Gd3O2Cl5 [#11] / r2SCAN+rVV10 (remark: the magnetic order is undecided) / net magnetic moment μ: 0.00 Bohr magnetons per atom
Rb2Zn3SiP4 [C222] / LAK / net magnetic moment μ: 0.00 Bohr magnetons per atom
ZnICl [#25] / r2SCAN+rVV10 / net magnetic moment μ: 0.00 Bohr magnetons per atom
NaCrOF2 [Pnma] / r2SCAN / net magnetic moment μ: 0.00 Bohr magnetons per atom
cesium lead chloride (CsPbCl3) [#198] / r2SCAN+rVV10 / net magnetic moment μ: 0.00 Bohr magnetons per atom
sodium nickel osmium oxide (Na2NiOsO6) [#14] / r2SCAN+U / net magnetic moment μ: 0.00 Bohr magnetons per atom
Co9H [Immm] / r2SCAN / net magnetic moment μ: 1.64 Bohr magnetons per atom
titanium manganese nitride (TiMn2N) [#129] / r2SCAN+rVV10 / net magnetic moment μ: 0.06 Bohr magnetons per atom
calcium zinc titanium nitride (Ca2Zn2TiN4) [#166] / r2SCAN / net magnetic moment μ: 0.00 Bohr magnetons per atom
rubidium yttrium zinc telluride (RbYZnTe3) [#63] / PBE / net magnetic moment μ: 0.00 Bohr magnetons per atom
palladium silver mercury telluride (Pd3Ag2HgTe2) [#51] / r2SCAN+rVV10 / net magnetic moment μ: 0.00 Bohr magnetons per atom
CaCdSi2O6 [C2/c] / r2SCAN / net magnetic moment μ: 0.00 Bohr magnetons per atom